| formula | symmetry | case | functional | remark | result | expt. |
|---|---|---|---|---|---|---|
| hexagonal TiNbCN | P-6m2 | - | WC | - | electronic DOS in a window of about ±0.2 eV centered on the Fermi energy 0.469 states/eV per atom | - |
| Au5Sn | C2/m | - | PBEsol | - | density 17.04 g/cm3; average nearest-neighbour interatomic distance 2.895 Å; lattice parameter a 9.355 Å; lattice parameter b 4.148 Å; unit-cell edge length c 5.856 Å; conventional unit cell angle β 108.8 degrees | Au5Sn (ζ', hcp, R32): density 17.08 g/cm³ |
| monoclinic AlB3P3As | Pm | - | PBEsol | - | Debye characteristic temperature from elastic data 729.8 K | - |
| monoclinic Tl2LiKO2 | Cm | - | MACE-MPA-0 (machine-learned potential) | without LO-TO splitting | highest phonon wavenumber at q = 0 (without LO–TO splitting) 427 cm^-1 | - |
| rhombohedral IrAuS2 | R-3m | in the AgIrS2 lattice | PBEsol | - | calculated E_g^dir 1.252 eV | - |
| tetragonal Ga3AgBa | I4mm | - | r2SCAN+D3(BJ) | - | electronic DOS in a window of about ±0.2 eV centered on the Fermi energy 0.390 states/eV per atom | - |
| cubic Mn4TiSc | F-43m | (111) in-plane biaxial strain of -1% | WC | - | electronic DOS in a window of about ±0.2 eV centered on the Fermi energy 1.216 states/eV per atom; spin polarisation in the vicinity of the Fermi level 32.52 %; highest spin moment of any atom 0.727 Bohr magnetons | - |
| tetragonal AlZr2Mg | I4/mmm | - | PET-MAD-S 1.6 (machine-learned potential) | - | E_f -0.23 eV per atom | - |
| tetragonal Sn3Ge2Si | I-4m2 | - | rev-vdW-DF2 | - | elastic constant C44 36.09 GPa; ν (Hill average) 0.234; Vickers hardness (empirical model) 4.426 GPa; v_L (polycrystal) 4.136 km/s; transverse sound velocity v_t of the polycrystalline aggregate 2.437 km/s; Debye characteristic temperature from elastic data 259.7 K | - |
| Ir3Pb2Al | P4/mmm | - | r2SCAN+SOC | - | E_f 0.14 eV per atom | - |
| tetragonal Al2ZnZr | P4/mmm | under 1.5 GPa | HSE06 | - | calculated energy gap 0.00 eV | - |
| orthorhombic GaSr2Ge | Amm2 | in the Ca2GaGe lattice | PBEsol | - | electronic DOS in a window of about ±0.2 eV centered on the Fermi energy 0.461 states/eV per atom; average band velocity magnitude at E_F 2.768 10⁵ m/s; orientationally averaged unscreened plasma frequency 2.056 eV; ρ_0λ averaged over transport directions 37.75 10⁻¹⁶ Ω m² | - |
| ZrHfGe2Sb2 | P4mm | on the lattice of ZrNbGe2Sb2 | r2SCAN | - | average nearest-neighbour interatomic distance 2.807 Å; mean distance d_avg of the 9 nearest atoms from the Hf site 2.890 Å | - |
| chalcopyrite SnMgAs2 | I-42d | - | r2SCAN | - | elastic constant C44 35.37 GPa; Γ-point frequency of the computational cell's topmost phonon branch 290.6 cm^-1; ν (Hill average) 0.297; v_L (polycrystal) 4.458 km/s; transverse sound velocity v_t of the polycrystalline aggregate 2.394 km/s; Debye characteristic temperature from elastic data 263.3 K | - |
| tetragonal GaZn2AgO4 | I-42m | - | MS1 | - | volume 12.9 Å³/atom | - |
| tetragonal MgHg2SnTe4 | I-4 | - | SCAN | doubtful: it includes the strain energy of another functional's geometry | E_f -0.27 eV per atom | - |
| orthorhombic W5Ta | Cmmm | - | vdW-DF3-opt2 | - | volume 16.1 Å³/atom | - |
| tetragonal CuPdScGe2 | I-4m2 | -3.6% biaxial (001) strain at constant perpendicular cell length | SevenNet-l3i5 (machine-learned potential) | without LO-TO splitting | highest phonon wavenumber at q = 0 (without LO–TO splitting) 344 cm^-1 | - |
| Hf2SiC | P63/mmc | on the lattice of Hf2SiN | MACE-MPA-0 (machine-learned potential) | - | lowest zone-centre optic mode frequency (negative when imaginary) 65.54 cm^-1 | - |
| monoclinic Ga3AlLa4 | Cm | (001) in-plane biaxial strain of -1% | r2SCAN | - | electronic DOS in a window of about ±0.2 eV centered on the Fermi energy 0.744 states/eV per atom; energy relative to the unstrained structure 1.505 meV/atom; mean in-plane stress (negative in compression) -0.853 GPa | - |
| tetragonal InSbS4 | I-4 | - | HLE17 | - | CBM effective mass 0.77 m₀ | - |
| monoclinic W4Se3STe4 | Cm | - | rVV10 | - | bulk modulus B 43 GPa | - |
| Al3PAsSb | Cm | +4.5% shear strain between [010] and [001] | PBEsol | - | energy relative to the unstrained structure 5.980 meV/atom; shearing stress 1.776 GPa | - |
| TlScCl2F4 | C2/m | - | PET-MAD-S 1.6 (machine-learned potential) | - | E_f -2.62 eV per atom | - |